| Formula | System | Functional | Remark | Initial-state chemical shift of the O 1s binding energy from its mean in the defect-free film [eV] | Initial-state contribution to the O 1s binding energy shift, referenced to the same atom with no defect present [eV] |
|---|---|---|---|---|---|
| amorphous InGaZnO4 (a-InGaZnO4) | O atom (bonded to 1 In, 2 Ga and 1 Zn; 3.53 Å from the defect) at an O vacancy holding one H (charge -1; as H on metal; the missing O was bonded to 3 In and 1 Ga; nearest metals In at 1.6 Å, In at 1.8 Å, In at 2.2 Å, Zn at 3.5 Å and Ga at 3.6 Å) | DFT (r2SCAN) | not checked against measurements; a learned potential made the glass; metals trap two of the electrons, and in HSE06 such forms are almost never as stable as charge +1; without the cell's charged background, about 0.2 eV higher per unit of positive charge; with the core hole its sign may differ | -0.04 | 0.16 |